Computed values

2H-CrS2; HSE06+D3; calculated Eg (direct) 1.429 eV